Computed values

DFT-r2SCAN run on platinum diselenide, sheet finished: CBM depth below vacuum = 4.38 eV